Relaxed structures from a DFT study of interstitial O near the interface of SiO2 on Si(111)

They can include metastable forms and reference structures, such as a clean host or a free molecule. Learned potentials proposed many of the starting structures, and made any amorphous part.

A periodic cell (H12O171Si364, charge -2), relaxed in HSE06:
547
Lattice="11.5491 13.3358 0 -11.5491 13.3358 0 -0.2515 0.7446 30.4363" pbc="T T T"
Si -2.01 3.635 0.544
Si 7.601 13.552 0.645
Si -1.996 16.949 0.587
Si -0.117 0.293 0.718
Si 0.021 6.924 0.727
Si 3.76 6.937 0.738
Si -5.952 10.346 0.66
Si -1.974 10.267 0.671
Si 1.851 10.283 0.747
Si 5.595 10.341 0.701
Si -3.906 13.533 0.719
Si -0.099 13.602 0.724
Si 0.03 20.241 0.726
Si 3.751 20.271 0.729
Si -1.977 23.593 0.678
Si 1.84 23.621 0.739
Si 1.938 3.45 0.774
Si -7.788 13.718 0.83
Si 3.79 13.735 0.812
Si 1.956 16.786 0.761
Si 5.672 16.942 0.837
Si -3.936 6.874 0.85
Si -5.873 16.937 0.851
Si -3.93 20.195 0.861
Si -3.969 9.185 1.357
Si 7.581 9.172 1.368
Si -3.897 15.802 1.425
Si 7.65 15.81 1.396
Si -0.107 2.516 1.465
Si 1.891 5.73 1.473
Si -1.941 5.817 1.474
Si -7.798 9.16 1.508
Si -0.065 9.151 1.501
Si 3.751 9.153 1.536
Si -9.714 12.52 1.476
Si -5.873 12.524 1.511
Si -1.987 12.461 1.53
Si 1.864 12.524 1.466
Si 5.68 12.528 1.521
Si 9.532 12.475 1.471
Si -0.083 15.832 1.463
Si -1.933 19.142 1.487
Si 1.896 19.058 1.485
Si -0.066 22.475 1.494
Si -5.885 19.158 1.596
Si 5.662 19.164 1.581
Si -7.732 15.842 1.773
Si 3.823 15.846 1.776
Si -0.085 2.498 3.836
Si -1.964 5.807 3.832
Si 1.871 5.779 3.841
Si -3.936 9.167 3.76
Si 7.614 9.159 3.766
Si -9.709 12.497 3.838
Si 1.854 12.499 3.834
Si 9.542 12.481 3.828
Si -3.901 15.808 3.807
Si -0.075 15.825 3.836
Si 7.648 15.812 3.787
Si -1.961 19.138 3.842
Si 1.87 19.111 3.849
Si -0.076 22.477 3.844
Si -0.073 9.146 3.851
Si -7.775 9.153 3.858
Si 3.775 9.152 3.878
Si -5.856 12.495 3.864
Si -1.991 12.474 3.871
Si 5.694 12.5 3.871
Si -5.864 19.16 3.923
Si 5.684 19.162 3.911
Si -7.757 15.824 4.059
Si 3.792 15.828 4.062
Si -3.907 4.702 4.597
Si -0.059 4.704 4.649
Si -2.016 8.045 4.597
Si 1.851 8.015 4.619
Si -5.837 8.062 4.632
Si 5.713 8.059 4.646
Si -7.784 11.382 4.635
Si -3.928 11.367 4.625
Si -0.061 11.371 4.634
Si 3.767 11.384 4.645
Si 7.623 11.365 4.612
Si -1.99 14.704 4.632
Si 9.552 14.704 4.617
Si -3.905 18.036 4.609
Si -2.014 21.376 4.602
Si 1.851 21.352 4.612
Si -0.079 24.708 4.615
Si 3.777 4.724 4.732
Si -9.725 14.703 4.671
Si -5.803 14.7 4.684
Si 1.829 14.7 4.678
Si 5.748 14.707 4.68
Si -0.057 18.031 4.654
Si 3.779 18.063 4.733
Si -3.908 4.708 6.957
Si -0.061 4.706 6.996
Si -2.004 8.04 6.969
Si 1.858 8.024 6.973
Si -5.837 8.053 6.987
Si 5.715 8.051 6.999
Si -7.773 11.378 6.99
Si -3.918 11.367 6.987
Si -0.072 11.371 6.984
Si 3.772 11.378 7
Si 7.632 11.362 6.97
Si -9.715 14.697 7.024
Si -5.818 14.696 7.026
Si -1.995 14.705 6.991
Si 1.834 14.696 7.03
Si 5.73 14.699 7.021
Si 9.552 14.702 6.975
Si -3.906 18.043 6.966
Si -0.064 18.037 7.001
Si -2.005 21.373 6.973
Si 1.852 21.36 6.968
Si -0.077 24.706 6.969
Si 3.782 4.714 7.057
Si 3.78 18.053 7.057
Si -1.993 3.593 7.748
Si 1.848 23.587 7.739
Si -0.09 0.245 7.788
Si 1.851 3.591 7.794
Si -3.921 6.927 7.771
Si -0.069 6.934 7.764
Si 3.788 6.94 7.792
Si 1.843 10.248 7.755
Si -5.844 10.269 7.778
Si -1.992 10.259 7.775
Si 5.706 10.273 7.775
Si -7.766 13.598 7.79
Si -3.903 13.583 7.8
Si -0.09 13.582 7.803
Si 3.783 13.6 7.793
Si 7.645 13.575 7.776
Si -5.818 16.93 7.77
Si -1.994 16.931 7.765
Si 1.851 16.926 7.797
Si 5.729 16.934 7.766
Si -3.919 20.26 7.782
Si -0.074 20.264 7.771
Si 3.784 20.282 7.783
Si -1.993 23.594 7.767
Si -1.992 3.594 10.094
Si 1.857 3.591 10.137
Si -3.92 6.929 10.136
Si -0.053 6.931 10.122
Si 3.794 6.925 10.138
Si 1.834 10.24 10.102
Si -5.839 10.263 10.131
Si -1.988 10.262 10.14
Si 5.707 10.268 10.126
Si 7.635 13.573 10.123
Si 11.456 13.577 10.143
Si -5.808 16.93 10.112
Si -1.996 16.937 10.112
Si 1.851 16.928 10.141
Si 5.735 16.931 10.108
Si -3.921 20.261 10.146
Si -0.068 20.261 10.133
Si 3.783 20.268 10.127
Si -1.988 23.598 10.128
Si 1.849 23.581 10.086
Si -7.764 13.597 10.153
Si -3.913 13.59 10.154
Si -0.095 13.58 10.157
Si 3.78 13.599 10.156
Si -0.083 2.478 10.883
Si -1.978 5.819 10.876
Si 1.873 5.812 10.922
Si -0.078 9.138 10.949
Si -7.776 9.155 10.887
Si -3.909 9.158 10.919
Si 3.768 9.156 10.872
Si -9.702 12.456 10.879
Si -5.835 12.474 10.938
Si 1.842 12.455 10.888
Si 5.711 12.482 10.933
Si -7.739 15.848 10.887
Si -3.895 15.82 10.929
Si -0.087 15.818 10.896
Si 3.804 15.85 10.889
Si 7.652 15.797 10.882
Si -5.842 19.131 10.936
Si 5.698 19.141 10.913
Si -1.993 19.151 10.921
Si 1.865 19.151 10.919
Si -3.911 22.497 10.908
Si -0.062 22.484 10.915
Si -2.017 12.473 10.976
Si 9.534 12.474 10.958
Si -0.077 2.476 13.223
Si -1.958 5.816 13.219
Si 3.764 9.152 13.202
Si -9.712 12.442 13.222
Si 1.832 12.437 13.231
Si -0.085 15.821 13.237
Si 7.666 15.79 13.227
Si -7.72 15.873 13.229
Si 3.817 15.876 13.233
Si 3.767 22.484 13.229
Si 1.892 5.805 13.283
Si -0.085 9.123 13.324
Si -3.903 9.16 13.279
Si -5.836 12.467 13.298
Si -2.044 12.48 13.347
Si 5.707 12.48 13.294
Si 9.505 12.479 13.327
Si -3.882 15.841 13.287
Si -5.842 19.121 13.298
Si 1.874 19.146 13.279
Si 5.691 19.129 13.271
Si -1.991 19.156 13.275
Si -3.909 22.495 13.258
Si -0.065 22.48 13.274
Si -9.651 14.704 13.826
Si 1.886 14.703 13.831
Si -3.88 4.688 13.921
Si 5.689 8.043 13.925
Si -0.044 4.691 14.016
Si -5.845 8.041 13.953
Si -7.781 11.355 14.033
Si 3.771 11.352 14.02
Si -5.82 14.719 13.997
Si 5.718 14.735 14.009
Si -0.058 18.037 14.035
Si -2.025 7.995 14.107
Si 1.883 8.027 14.057
Si -0.115 11.363 14.075
Si -1.977 14.719 14.125
Si 9.577 14.715 14.11
Si -3.897 18.054 14.117
Si -1.989 21.38 14.056
Si 1.873 21.363 14.059
Si -0.11 24.707 14.051
Si -3.953 11.341 14.202
Si 7.592 11.342 14.169
Si -7.762 18.049 14.197
Si 3.773 18.062 14.183
Si -9.61 14.68 16.107
Si 1.928 14.676 16.11
Si 5.744 8.005 16.223
Si 7.694 17.983 16.233
Si -5.842 8.041 16.27
Si -5.822 14.727 16.321
Si 5.715 14.742 16.348
Si -0.01 4.693 16.361
Si 1.93 8.011 16.41
Si -7.823 11.342 16.381
Si -0.165 11.341 16.434
Si 3.757 11.329 16.363
Si -0.037 18.041 16.379
Si -1.997 21.334 16.402
Si 1.887 21.35 16.418
Si -0.175 24.704 16.405
Si -2.047 7.913 16.489
Si -1.947 14.74 16.51
Si 9.603 14.73 16.503
Si -3.89 18.109 16.483
Si -3.989 11.314 16.629
Si 7.541 11.302 16.579
Si -7.753 18.032 16.642
Si 3.775 18.07 16.628
Si -11.466 13.619 17.036
Si -7.741 13.589 17.02
Si 0.069 13.614 17.05
Si 3.8 13.574 17.006
Si 1.827 3.438 17.147
Si -4.077 6.78 17.138
Si -0.009 6.909 17.145
Si 1.789 10.257 17.085
Si 7.602 13.612 17.134
Si 1.813 16.787 17.134
Si 5.804 16.972 17.144
Si 1.75 23.592 17.085
Si -1.929 3.67 17.223
Si 5.563 10.1 17.246
Si -3.937 13.63 17.172
Si -5.759 16.903 17.24
Si -0.049 20.261 17.166
Si 3.925 7.003 17.285
Si -2.047 10.111 17.296
Si -5.998 10.16 17.277
Si -1.95 17.008 17.265
Si -3.965 20.367 17.288
Si 3.872 20.391 17.314
Si -2.048 23.509 17.286
H 3.75 13.622 18.484
H -7.804 13.656 18.499
O -10.987 13.773 18.61
O 0.564 13.793 18.621
O 1.518 2.974 18.715
O -4.596 6.455 18.693
O 1.673 10.31 18.715
O 1.554 16.325 18.711
O 6.154 17.213 18.748
O 1.58 23.594 18.709
O 5.225 9.812 18.847
O 7.38 13.815 18.754
O -4.129 13.861 18.787
O -4.202 20.711 18.783
O -1.824 3.913 18.86
O 4.2 7.342 18.889
O -1.98 9.772 18.921
O -6.352 9.874 18.881
O -5.647 16.756 18.852
O -1.758 17.178 18.898
O 4.168 20.785 18.913
O -2.004 23.354 18.935
Si 0.17 6.82 19.478
Si -10.378 14.955 19.54
Si 1.209 14.969 19.527
Si 0.042 20.125 19.514
Si 6.582 18.506 19.637
Si 4.605 8.639 19.809
H 1.193 5.831 19.886
Si -7.04 8.753 19.863
O -3.404 11.646 19.861
H 1.091 19.15 19.893
O -1.301 6.283 20.004
O -1.407 19.551 20.045
O 0.616 8.283 20.062
Si 1.669 9.527 20.121
O 7.875 11.638 20.112
Si -3.49 13.24 20.127
Si 7.982 13.242 20.121
O 0.515 21.59 20.116
Si 1.542 22.857 20.138
Si -2.014 4.829 20.195
O 2.55 14.427 20.25
O -3.805 18.127 20.178
Si -2.198 18.114 20.168
Si -2.601 10.333 20.311
O 9.52 13.686 20.254
O -1.996 13.822 20.306
O -9.085 14.412 20.315
Si -5.105 17.138 20.335
O 3.182 9.106 20.449
Si -2.683 23.713 20.358
O -3.607 4.894 20.464
O 3.076 22.489 20.495
O 0.027 1.906 20.638
O 0.145 15.244 20.7
O 5.328 18.72 20.651
O -6.37 17.965 20.996
O 5.542 8.435 21.123
O -3.585 9.298 21.057
O -3.53 22.564 21.082
O -6.05 8.584 21.154
O 1.19 10.606 21.219
O -4.697 15.859 21.178
O 1.064 23.967 21.199
O -1.429 10.662 21.353
O -4.324 13.449 21.443
O 7.203 13.873 21.355
Si -0.892 14.214 21.398
Si 10.567 14.208 21.359
O -1.539 24.111 21.413
O -1.365 4.193 21.513
O -6.84 14.771 21.505
O 4.753 14.723 21.551
O -1.686 17.479 21.559
Si -8.398 14.817 21.722
Si 3.157 14.804 21.687
O -0.126 12.868 21.863
O -0.178 26.264 21.924
Si 6.735 9.047 22.033
Si -0.074 11.26 21.963
Si -0.15 24.649 21.995
Si -4.859 9.263 22.063
O -8.887 16.328 22.13
O 2.702 16.299 22.115
Si -5.345 14.518 22.156
Si 5.193 18.851 22.259
Si 6.027 14.19 22.371
O 9.829 15.101 22.504
Si -6.45 18.499 22.506
O 1.503 7.151 22.595
O -5.224 10.723 22.615
O -1.467 15.067 22.649
O 1.409 20.207 22.57
O -4.922 6.114 22.665
O 6.311 10.467 22.703
O -4.982 19.137 22.743
Si -1.193 3.278 22.822
O 3.914 6.238 22.835
O 2.627 13.788 22.839
Si -1.193 16.663 22.84
O 3.941 19.768 22.75
O -8.949 13.833 22.898
H 0.594 20.555 22.929
H 0.788 7.655 22.983
O 5.137 17.43 23.028
O 0.371 16.909 23.084
O 5.611 12.887 23.19
O -5.967 13.203 23.152
O 0.322 3.111 23.255
O -4.466 8.441 23.433
O 6.545 15.285 23.425
O -4.409 21.524 23.356
Si 1.877 3.369 23.494
O 0.03 10.824 23.506
O -4.846 15.279 23.54
Si 1.908 16.759 23.456
O -0.002 24.209 23.532
Si 2.494 6.369 23.608
O -6.573 17.301 23.588
Si 2.547 19.689 23.594
Si -5.523 11.833 23.773
Si 6.04 11.512 23.882
O 2.03 4.879 23.953
Si -4.537 6.929 23.986
O 2.416 18.152 24.038
Si -4.532 20.048 23.979
O -1.905 3.996 24.071
Si 5.963 16.598 24.131
O -1.871 17.201 24.192
Si 2.212 14.062 24.385
Si -5.507 16.406 24.417
Si -9.295 14.129 24.452
O -3.152 6.324 24.609
O 2.191 15.657 24.609
O -3.124 19.528 24.617
O -6.721 11.255 24.719
O 0.718 13.553 24.657
O -10.826 13.712 24.728
O -9.175 15.724 24.683
O 4.802 11.099 24.828
O -4.245 11.933 24.824
O 7.195 17.375 24.799
Si 0.714 10.585 24.933
O 7.317 11.752 24.868
H -1.738 13.139 24.911
H 9.85 13.114 24.889
Si 0.739 23.958 24.931
O 2.313 24.269 24.905
Si -2.932 4.755 25.028
O 2.283 10.931 24.976
O 5.796 19.985 25.046
O 2.367 20.483 25.007
O 2.387 7.097 25.069
O -4.314 17.288 25.053
Si -2.885 17.994 25.132
O -5.734 19.906 25.078
O 0.624 9.014 25.253
O 3.278 13.309 25.344
O 4.96 16.226 25.344
O 0.608 22.396 25.28
O -8.308 13.324 25.435
Si -8 11.744 25.545
Si 3.529 11.727 25.591
Si -0.473 13.047 25.63
Si -0.447 26.427 25.643
O -6.352 15.864 25.684
O -0.055 11.515 26.006
O 0.025 24.913 26.023
Si 1.475 7.934 26.099
Si 1.47 21.294 26.077
Si -4.073 12.055 26.417
Si 7.53 11.996 26.453
O -2.463 4.649 26.578
Si 5.724 19.621 26.624
O -2.35 17.977 26.664
Si -5.819 19.575 26.656
O 7.524 13.564 26.835
O 8.928 11.314 26.907
O -2.666 11.383 26.904
O -4.154 13.593 26.917
Si 5.061 16.607 26.909
O 0.334 20.498 26.943
O 0.318 7.175 26.967
O -0.548 13.93 26.972
O 10.907 13.943 26.996
O 5.773 18.058 27.018
O -7.798 11.44 27.134
Si -6.418 16.532 27.138
O -5.817 18.033 27.109
O -4.52 7.029 27.17
O 2.459 8.598 27.203
O -5.209 11.243 27.204
O 3.755 11.522 27.187
O -4.494 20.303 27.19
O 2.462 21.93 27.188
O 4.381 6.835 27.28
O 6.358 11.302 27.291
O 4.358 20.151 27.266
O 3.62 16.661 27.612
O 5.897 15.471 27.682
O -7.915 16.624 27.701
O -0.638 3.148 27.789
O -0.965 9.422 27.761
O -3.012 15.724 27.822
O 8.452 15.782 27.819
O -0.928 22.723 27.797
Si -2.141 3.728 27.872
Si 7.283 14.707 27.948
O -10.016 15.102 27.93
O -0.565 16.446 27.872
Si -2.073 17.018 27.93
Si 3.765 8.109 28.021
O -6.676 9.24 28.04
O 4.869 9.277 28.012
Si -6.546 10.846 27.965
Si 4.999 10.88 28.006
O 1.599 15.06 27.976
Si 3.752 21.428 28.02
Si -0.063 1.657 28.054
O -2.096 7.092 28.097
Si -0.668 7.845 28.066
Si -2.285 10.326 28.063
Si -4.215 14.703 28.079
Si 0 14.945 28.08
O -5.572 15.569 28.121
O -2.068 20.395 28.122
Si -0.638 21.139 28.073
Si -2.258 23.607 28.082
O -3.511 9.273 28.219
O -3.493 22.564 28.209
Si -3.595 7.665 28.288
Si -3.573 20.954 28.297
Si -8.905 15.935 28.745
Si 2.703 15.96 28.726
O -2.317 4.451 29.321
O 7.282 14.098 29.444
O -2.294 17.741 29.368
O -0.475 1.11 29.517
O -0.015 7.691 29.531
O 3.404 7.716 29.535
O -2.103 11.108 29.465
O -6.47 11.37 29.491
O 5.05 11.366 29.537
O -4.073 14.019 29.532
O -0.437 14.357 29.52
O 0.024 20.97 29.532
O 3.376 21.017 29.526
O -2.111 24.416 29.47
O 1.936 3.777 29.625
O 1.992 17.133 29.61
O -4.272 7.27 29.683
H 1.618 10.994 29.692
O -8.113 14.857 29.666
O 3.549 14.926 29.653
O -4.258 20.585 29.696
H 1.598 24.345 29.684
H -6.286 17.717 29.812
H 5.253 17.696 29.794
